Ti2TaSi2 in P4/mbm
functional: SevenNet-0 (machine-learned potential)
C44: 85.33 GPa
Poisson's ratio (Voigt–Reuss–Hill average): 0.307
longitudinal sound velocity v<sub>l</sub> (polycrystalline): 6.013 km s⁻¹
transverse sound velocity v<sub>t</sub> of the polycrystalline aggregate: 3.173 km s⁻¹
Debye temperature derived from elastic moduli: 424.7 K

tantalum gallium boride (Ta<sub>3</sub>GaB<sub>3</sub>) in Imm2
functional: r²SCAN
remark: doubtful: the cell and its end members may not have kept one structure
mixing enthalpy with respect to Immm Ta<sub>3</sub>B<sub>4</sub> and Immm Ta<sub>3</sub>Ga<sub>4</sub>: 168.9 meV/atom